Simulation summary

We ran r²SCAN on BeZrTe in Cmcm and found that its energy of formation is -0.7 eV per atom.
When AlCoO$_3$ in No. 155 (spin polarization neglected) is calculated with r²SCAN, the volume is 8 Å³ per atom.
We ran r2SCAN+U on NbNi$_3$O$_6$ in No. 146 (remark: the magnetic order is undecided) and found that its net moment is 0.1 μB per atom.
When Bi$_6$ZnNa in No. 148 is calculated with r²SCAN, the energy of formation is 0.0 eV per atom.
When Ga$_2$CoMnKP in No. 129 is calculated with r²SCAN, the energy of formation is -0.3 eV per atom.
As measured, WGd6O12 (phase not stated) has a formation enthalpy of -6410.3 kJ/mol, or -3.4968 eV/atom (298 K). When WGd$_6$O$_{12}$ in No. 148 is calculated with r²SCAN, the energy of formation is -3.5 eV per atom.
In experiments on CoCl2 (R-3m), the formation enthalpy is -313 kJ/mol, or -1.08 eV/atom (CdCl2 type). We ran r2SCAN+U+rVV10 on CdCl2-type cobalt chloride in No. 166 and found that its energy of formation is -1.1 eV per atom.
We ran LDA on BiCu in No. 143 and found that its energy of formation is 0.1 eV per atom.
We ran r2SCAN+rVV10 on Cd$_4$TeSe$_3$ in No. 8 and found that its net moment is 0.0 μB per atom.
When ZnNiSc$_4$ in No. 216 is calculated with r²SCAN, the volume is 20 Å³ per atom.
We ran r²SCAN on CaAl2TaS6 in P2/m and found that its volume is 21 Å³ per atom.
We ran r2SCAN+U on OsFe$_5$SrO$_{11}$ in No. 62 and found that its largest atomic moment is 3.93 μB and its magnetisation is 0.71 T.